bcc W Σ5 (210)[001] symmetrical tilt grain boundary with F impurity (1 solute atom per 0.90 nm²) was studied in RPBE (remark: the same calculation in r2SCAN missed its lab check), where its segregation energy at the most stable site, relative to a substitutional site in bulk W (negative = favorable segregation) equals -3.11 eV. Within r²SCAN, Zn at the W(001)/TiN(001) coincidence interface (solute occupying the most compressed W site, one per 0.80 nm², surface cells matched 8:9, rotated by 45°, TiN strained -0.2% and -0.2%) (remark: not checked against measurements; an idealized interface, with no sites tried inside the TiN) is found to have a segregation energy relative to a substitutional site in bulk W (negative = favorable segregation) of -1.60 eV.